- adsorbate-free Si(100) with dimers buckled in a p(2×2) pattern relative to a-Al2O3 (OH coverage 7.2 nm⁻²), initial uptake of PCl3 with no inhibitor, partial pressure of the precursor: 10 Pa: transition-state theory on optB88-vdW//r²SCAN+rVV10 (no better than guessing on published processes) (remark: r2SCAN+rVV10 missed its lab check on sticking probabilities; first steps on ideal surfaces, not a film's selectivity; one patch of a glass that a learned potential made; the limits are for a further step that takes 1 s or no time; the slab has a lower form; this approach missed its lab check on selectivity; uptake on Al2O3 may be too low; uptake on bare Si may be too high) lower limit of the log10 uptake rate ratio (bare Si/Al2O3) at 400 °C 0.0, lower limit of the log10 uptake rate ratio (bare Si/Al2O3) at 500 °C 0.0, lower limit of the log10 uptake rate ratio (bare Si/Al2O3) at 600 °C 0.0, log₁₀ of the bare Si to Al2O3 uptake-rate ratio at 400 °C (upper limit) 5.6, log₁₀ of the bare Si to Al2O3 uptake-rate ratio at 500 °C (upper limit) 5.5, log₁₀ of the bare Si to Al2O3 uptake-rate ratio at 600 °C (upper limit) 5.3